Relaxed structures from a DFT study of interstitial C at the coincidence interface of Al-terminated θ-CuAl2(001) with TiN(001)

They can include metastable forms and reference structures, such as a clean host or a free molecule. Learned potentials proposed many of the starting structures, and made any amorphous part.

A slab (Al48CCu24N32Ti32), relaxed in r2SCAN with the first 28 atoms held:
137
Lattice="6.0007 6.0007 0 -6.0007 6.0007 0 0 0 34.26" pbc="T T F"
N 0.001 3.001 12.831
N -2.999 6.002 12.831
N 3.002 6.001 12.831
N 0.001 9.002 12.831
N 0.001 0.001 12.852
Ti 1.492 1.51 12.868
N -2.999 3.001 12.852
N 3.002 3.001 12.852
Ti -4.491 4.51 12.868
Ti -1.49 4.492 12.868
Ti 1.51 4.51 12.868
N 0.001 6.001 12.852
Ti -1.508 7.493 12.868
Ti 1.492 7.511 12.868
Ti 4.493 7.492 12.868
Ti -1.49 10.493 12.868
Cu 0.001 0.001 14.768
Cu -2.999 3.001 14.768
Cu 3.002 3.001 14.768
Cu 0.001 6.001 14.768
Al 0.996 2.006 15.966
Al -0.994 3.996 15.966
Al -3.994 5.006 15.966
Al 2.007 5.006 15.966
Al -2.004 6.997 15.966
Al 3.997 6.996 15.966
Al 0.996 8.007 15.966
Al -0.994 9.997 15.966
N -1.499 1.501 6.492
N 1.502 1.501 6.493
N -4.499 4.501 6.492
N -1.498 4.501 6.494
N 1.502 4.501 6.493
N 4.502 4.501 6.494
N -1.499 7.502 6.492
N 1.502 7.501 6.494
Ti -2.999 3.001 6.655
Ti 0.002 3.001 6.654
Ti -5.999 6.001 6.655
Ti -2.999 6.001 6.654
Ti 0.002 6.002 6.656
Ti 3.002 6.001 6.654
Ti -2.998 9.001 6.656
Ti 0.002 9.002 6.654
N 0.002 0.001 8.643
N -2.999 3.001 8.643
N 0.002 3.001 8.631
N 3.002 3.001 8.643
N -2.999 6.001 8.63
N 0.002 6.001 8.643
N 3.002 6.001 8.631
N 0.002 9.002 8.63
Ti -1.499 1.5 8.662
Ti 1.501 1.501 8.662
Ti -4.498 4.502 8.662
Ti -1.498 4.5 8.661
Ti 1.502 4.502 8.663
Ti -1.499 7.501 8.662
Ti 1.502 7.502 8.662
Ti -1.498 10.501 8.662
Ti 0.001 3.001 10.745
Ti -2.999 6.001 10.745
Ti 3.002 6.001 10.745
Ti 0.002 9.002 10.744
N 1.5 1.502 10.803
Ti -2.999 3.002 10.752
N -4.498 4.503 10.802
N -1.497 4.5 10.803
N 1.503 4.503 10.803
Ti -5.998 6.001 10.752
Ti 0.001 6.002 10.751
N -1.5 7.5 10.803
N 1.5 7.503 10.803
N 4.5 7.5 10.803
Ti -2.999 9.001 10.752
N -1.497 10.5 10.803
Cu -2.996 3.003 17.176
Cu 3.002 3.003 17.169
Cu -5.997 6.002 17.176
Cu 0.003 6 17.17
Al -0.949 8.047 18.346
Al -0.952 2.045 18.361
Al 0.955 3.953 18.356
Al -2.043 5.049 18.357
Al 3.964 5.043 18.357
Al -3.95 6.961 18.356
Al 2.044 6.968 18.354
Al 0.954 9.954 18.356
Cu -2.997 3.007 19.573
Cu 3.005 3.005 19.562
Cu -5.991 6.001 19.571
Cu 0.007 6.002 19.561
Al 0.968 2.043 20.747
Al -0.953 3.961 20.748
Al -3.949 5.047 20.75
Al 2.048 5.043 20.728
Al -2.021 6.977 20.733
Al 0.968 8.042 20.747
Al -0.951 9.965 20.746
Al 3.977 6.974 20.756
Cu 0.011 6 21.944
Cu -2.992 9.008 21.947
Cu -2.996 3.006 21.964
Cu -5.986 6 21.96
Al 0.96 3.952 23.136
Al -2.034 5.035 23.145
Al 3.971 5.059 23.148
Al -3.955 6.962 23.138
Al -0.937 8.057 23.133
Al -0.974 2.02 23.179
Al 2.067 6.96 23.15
Al 0.97 9.961 23.172
Cu 0.021 6.003 24.328
Cu -2.986 9.013 24.333
Cu -2.993 2.998 24.381
Cu -5.986 6 24.373
Al -2.059 6.918 25.447
Al 0.973 2.062 25.488
Al -0.923 3.957 25.488
Al -3.959 5.024 25.548
Al 2.078 5.068 25.546
Al -0.955 9.992 25.544
Al 3.97 6.945 25.596
Al 0.995 8.03 25.554
Cu 0.004 6.003 26.745
Cu -2.974 8.975 26.737
Cu 0.004 0.034 26.872
Cu -2.938 2.977 26.885
Al -0.634 2.336 27.723
Al -0.952 8.022 27.742
Al -2.03 5.1 27.763
Al -3.886 6.951 27.761
Al 0.925 9.892 27.784
Al 2.038 6.979 27.911
Al 4.137 4.876 28.006
Al 1.238 4.213 28.172
C 2.549 5.424 28.91
